## scheelite-type SrMoO4 (I41/a)
r2SCAN results
ρ_calc: 4.69 g/cm3
E_hull (compound itself excluded from the hull): -263 meV/atom
crystal binding energy relative to isolated atoms: 5.90 eV/atom
experiment: density 4.662 g/cm³ (298 K)

## orthorhombic Ca2Si (Pnma)
r2SCAN results
ρ_calc: 2.18 g/cm3
E_hull (compound itself excluded from the hull): -43 meV/atom
crystal binding energy relative to isolated atoms: 3.49 eV/atom
experiment: density 2.17 g/cm³ (PbCl2 type)

## WMn2Co4Si (P4/mmm)
r2SCAN results
ρ_calc: 9.73 g/cm3
crystal binding energy relative to isolated atoms: 4.98 eV/atom
total DOS at the Fermi energy: 0.42 per eV per atom

## Mg16NbAl12 (I-43m)
r2SCAN results
ρ_calc: 2.41 g/cm3
E_hull (compound itself excluded from the hull): 68 meV/atom
crystal binding energy relative to isolated atoms: 2.67 eV/atom
total DOS at the Fermi energy: 0.54 per eV per atom

## LaCu2O4 (I41/a)
r2SCAN results
ρ_calc: 6.52 g/cm3

## CdAu2I4 (I41/a)
PBE results
ρ_calc: 2.44 g/cm3
E_hull (compound itself excluded from the hull): 16 meV/atom
crystal binding energy relative to isolated atoms: 2.02 eV/atom

## BaSrGe2O6 (Fm-3m)
r2SCAN results
ρ_calc: 6.70 g/cm3
E_hull (compound itself excluded from the hull): 136 meV/atom

## AcIn3 (Pm-3m)
r2SCAN results
ρ_calc: 8.03 g/cm3
E_hull (compound itself excluded from the hull): 72 meV/atom
crystal binding energy relative to isolated atoms: 3.17 eV/atom
total DOS at the Fermi energy: 0.56 per eV per atom

## DyMoB3 (P21/m)
PBE results
ρ_calc: 8.38 g/cm3
E_hull (compound itself excluded from the hull): -46 meV/atom
total DOS at the Fermi energy: 0.24 per eV per atom

## Mn2Ni3P3 (I4/mmm)
r2SCAN results
ρ_calc: 6.07 g/cm3
E_hull (compound itself excluded from the hull): 38 meV/atom
crystal binding energy relative to isolated atoms: 4.39 eV/atom
total DOS at the Fermi energy: 0.41 per eV per atom

## CsBaNbSe4 (P21/m)
PBE results
ρ_calc: 4.21 g/cm3
E_hull (compound itself excluded from the hull): -42 meV/atom
crystal binding energy relative to isolated atoms: 4.22 eV/atom

## iron(II) pyroborate (Fe2B2O5) (P-1)
r2SCAN results
ρ_calc: 3.94 g/cm3
crystal binding energy relative to isolated atoms: 5.98 eV/atom

## Si2H6BrCl (P-1)
r2SCAN+D4 results
ρ_calc: 1.74 g/cm3

## SrPd2AuZn2 (Cmmm)
r2SCAN results
ρ_calc: 9.29 g/cm3
crystal binding energy relative to isolated atoms: 3.35 eV/atom
total DOS at the Fermi energy: 0.374 per eV per atom

## MnV2O7 (C2)
r2SCAN results
ρ_calc: 3.60 g/cm3
E_hull (compound itself excluded from the hull): 20 meV/atom
crystal binding energy relative to isolated atoms: 5.55 eV/atom

## Ca2Tb3Si3 (P63/mcm)
r2SCAN results
ρ_calc: 5.21 g/cm3
E_hull (compound itself excluded from the hull): 33 meV/atom
total DOS at the Fermi energy: 0.13 per eV per atom